First-principles data

r2SCAN+rVV10 run on Fm-3m Ag(111) on P63/mmc Al5C3N(0001) (remark: this method failed a lab check: work of separation) finished: work of separation = 0.953 J/m²
r²SCAN run on K3AlO3 [C2/m, monoclinic] finished: volume = 17.1 Å³ per atom
r2SCAN with HSE06 band edges run on Mo3Ge on SiGe(110) finished: electron barrier = 0.609 eV, hole barrier = 0.426 eV
r2SCAN+rVV10 run on In4Se3(100) [Pnnm] on SrTiO3(100) [Pm-3m] finished: work of separation = 0.898 J/m², shortest distance across = 2.11 Å, interface dipole = 2.04 eV
r²SCAN run on solid solution of bismuth in aluminum at a temperature of 900 K finished: free energy of segregation to grain boundaries = -1.02 eV, segregation energy at the deepest site = -1.46 eV, volume added per dissolved atom = 19.3 Å³
r2SCAN+rVV10 with HSE06 band edges run on CoSi(100) [P213]/MnO(100) [Fm-3m] contact (remark: this method failed a lab check: a barrier's change between two metals on one substrate) finished: electron barrier = 0.893 eV, hole barrier = 2.12 eV
HSE06 + SOC run on ZnTe/MgSe0.4375Te0.5625 heterostructure, coherently strained to (001)-oriented ZnTe finished: electron barrier from the first layer into the second = -0.0844 eV, hole barrier from the first layer into the second = 0.886 eV, computed first layer's gap = 1.99 eV, computed second layer's gap = 2.79 eV
r2SCAN+rVV10 run on NiSi(011) [Pnma] on Ba3P14(10-1) [P21/c], fit 3 (remark: this method failed a lab check: work of separation) finished: work of separation = 0.797 J/m²
r2SCAN+rVV10 run on CdSe(110) [F-43m] on GaN(110) [F-43m] finished: work of separation = 1.12 J/m², shortest distance across = 2.23 Å, interface dipole = -0.00291 eV
r2SCAN+rVV10 with HSE06 band edges run on ZnO(10-10) [P63mc]/ZrO2(001) [P42/nmc] interface finished: valence offset (film less substrate) = 1.36 eV, conduction offset (film less substrate) = -1.81 eV
r2SCAN+rVV10 run on Cu(111) on top of Sn-ended CaSnO3(010) (orthorhombic perovskite type) (remark: this method failed a lab check: a work of adhesion's change between two substrates) finished: work of separation = 1.63 J/m², work of adhesion (at most twice the metal's surface energy) = 1.63 J/m², contact angle = 96.8 degrees
r2SCAN+rVV10 run on orthorhombic NiGe [Pnma, orthorhombic], partner: Cu(111), face: (1 0 0) finished: work of adhesion to Cu(111) by r2SCAN+rVV10 = 2.90 J/m², wetting ratio with Cu(111) by r2SCAN+rVV10 = 0.78, energy of the interface with Cu(111) by r2SCAN+rVV10 = 1.20 J/m²